{"formula": "a shorted capacitor of wurtzite Al0.67Sc0.33N (0001) between Ti-ended TiN(111) electrodes", "case": "8 cation planes thick, ordered alloy with zigzag chains of the rarer cation, rock-salt TiN strained to fit the film, abrupt single-domain model, polarized from bottom to top, with one added N atom in the layer of cation plane 6 from the bottom, one per 55 Å², neutral cell", "xc": "PBEsol with a finer k-mesh on r²SCAN+rVV10 geometries", "remark": "not checked against measurements; the electrode is strained by up to 5.6%", "formation energy of the added N (relative to N2 at 0 K, uncorrected) [eV]": 2.33}